Calculations on orthorhombic Fe-Co-Mn compound Fe3Co2Mn (Cmmm, #65) with PBE yield a heat of formation of 0.01 eV per atom.
With r2SCAN+rVV10, we obtain for cubic sodium magnesium telluride Na2Mg3Te4 (P-43m, #215) a heat of formation of -0.98 eV per atom.